Calculated properties

orthorhombic AlCaSiZn2 [Imm2] by r²SCAN => density 4.12 g/cm³, energy above competing phases -20 meV/atom, cohesive energy 3.03 eV/atom, states at Fermi level 0.20 per eV per atom
orthorhombic SnTi8 [Cmcm] by r2SCAN+rVV10 => formation energy -0.1 eV/atom
cubic Ag3KSe4Ti [P-43m] by r2SCAN+rVV10 => formation energy -0.7 eV/atom
Mo2O4(PO4) [P212121] by r2SCAN+U (remark: the magnetic order is undecided) => magnetic moment 0.1 μB/atom
trigonal N2Y3 [P-3m1] by r2SCAN+D4 => bulk modulus 105 GPa
trigonal Mg2O3V [P-3m1], start: r²SCAN by DFT (r2SCAN) => band gap of the r2SCAN run from which G0W0 starts 1.95 eV
tetragonal Ag3Al8CsCu4Te16 [I-4], (001) slab by r²SCAN (remark: may be polar) => surface energy 0.3 J/m2
trigonal O9Sc4V2 [P-3c1] by r²SCAN (remark: the magnetic order is undecided) => magnetic moment 0.3 μB/atom
hexagonal Ag2Ba [P6/mmm] by r²SCAN => magnetic moment 0.0 μB/atom
rhombohedral N32RuSi15 [R-3], (40-41) slab by r²SCAN => surface energy 3.5 J/m2
trigonal AsNOTh2 [P3m1] by r²SCAN => magnetic moment 0.0 μB/atom
tetragonal C4Ti3W [I4/mmm] by r²SCAN => volume 10 Å³/atom
mertieite (Pd8Sb3) by r²SCAN => density 10.98 g/cm³, energy above competing phases -7 meV/atom, cohesive energy 4.13 eV/atom, states at Fermi level 0.35 per eV per atom
tetragonal lanthanum orthovanadate, zirconium substituting for vanadium (Zr(V)) by the study of a defect (r2SCAN, along one configuration coordinate) => width of the defect's emission band at half its height, at 300 K 0.61 eV, defect's Huang-Rhys factor 19.6
alpha-molybdenum(IV) telluride by r2SCAN+D4 => exfoliation energy 20.0 meV/Å², exfoliation energy without the dispersion term 4.86 meV/Å²
TbAgSe2 [I41md], neutral Se vacancy by HSE06 (remark: 4f moments left out) => change of the net moment by a vacancy 0.00 μB
tetragonal GeS3Sc4 [I4/mmm], element: Sc by r²SCAN => field gradient Vzz at Sc -3.99 10²¹ V/m², asymmetry η of the gradient at Sc 0.02, quadrupole coupling of ⁴⁵Sc 21.24 MHz, frequency of ⁴⁵Sc's highest NQR line 4.55 MHz
hexagonal Al2AuCuO4 [P-6m2], (10-11) slab by r²SCAN (remark: may be polar) => surface energy 1.5 J/m2
phenacite-type germanium(IV) nitride by r²SCAN => magnetic moment 0.0 μB/atom
orthorhombic SrLaAlO4 (LSAO) [P212121] by r²SCAN => volume 14 Å³/atom
β-brass (CuZn) by r2SCAN+rVV10 => shear modulus 43 GPa, Young's modulus 117 GPa [experiment: shear modulus 36.9 GPa (298 K, Hill average of single-crystal elastic constants, ultrasonic); CuZn (bcc): Young's modulus 98.067 GPa (polycrystal)]
orthorhombic Ca5Cr3O12 [Pnma] by r²SCAN => shear modulus 34 GPa, Young's modulus 87 GPa
rhombohedral BaNb2O11V2 [R-3m], neutral missing oxygen atom (Va(O)) by r²SCAN => change of the net moment by a vacancy 0.00 μB
Ti3SnC2 MAX phase [P63/mmc] by r2SCAN+rVV10 => magnetic moment 0.0 μB/atom